Computed values

α-cristobalite SiO2(101) with 4.9 single silanols per nm², reaction O-H* + HfCp(NMe2)3 → O-Hf(NMe2)3* + CpH (first ligand exchange), 1.63 nm² cell by ωB97M-V//r2SCAN+rVV10 (remark: r2SCAN+rVV10 missed its lab check on barriers; a higher saddle may lie on the way; includes a rearrangement after desorption) -> overall energy barrier including desorption (largest rise from any state to a later one) 1.08 eV